Simulation summary

transition state for the gas-phase ligand-exchange reaction TiBr4 + TiCl4 → TiBr3Cl + TiBrCl3, singlet PES, step 2/2 by ωB97X-D3(BJ) -> Ti–Br distance (bond broken in the reaction) 3.08 Å, Mayer bond order for the titanium–bromine bond that undergoes cleavage in the reaction 0.20, Ti–Cl distance (bond broken in the reaction) 2.99 Å, Mayer bond order for the titanium–chlorine bond that undergoes cleavage in the reaction 0.19, Ti–Cl separation for the bond created by the reaction 2.21 Å, Ti-Cl Mayer bond order (bond formed by the reaction) 1.01